DFT results

When a single Mo adatom at a square-microfacet (A-type) step on the Pd(111) surface is calculated with r2SCAN+rVV10 (remark: this method missed its lab check on barriers; the adatom is metastable, as it's lower once it enters or rearranges the surface; functionals disagree on its spin; the slab's magnetism may be an artefact), the activation energy for adatom hopping on the upper terrace is 0.058 eV, the energy barrier for hops parallel to the step, at its lower edge is 0.746 eV, the hopping barrier for interlayer transport down the step, measured from the upper-edge site is 0.791 eV, the step-edge (Ehrlich–Schwoebel) barrier for interlayer hopping, descent saddle minus terrace saddle is 0.733 eV, the push-out barrier for step descent, from the upper edge is 0.161 eV and the Ehrlich–Schwoebel barrier for exchange (step-descent saddle energy minus terrace saddle energy) is 0.103 eV.
When a single Ag adatom at a square-microfacet (A-type) step on the Au(111) surface is calculated with r2SCAN+rVV10 (remark: this method missed its lab check on barriers), the activation energy for adatom hopping on the upper terrace is 0.106 eV, the energy barrier for hops parallel to the step, at its lower edge is 0.378 eV, the hopping barrier for interlayer transport down the step, measured from the upper-edge site is 0.330 eV, the step-edge (Ehrlich–Schwoebel) barrier for interlayer hopping, descent saddle minus terrace saddle is 0.197 eV, the push-out barrier for step descent, from the upper edge is 0.265 eV and the Ehrlich–Schwoebel barrier for exchange (step-descent saddle energy minus terrace saddle energy) is 0.133 eV.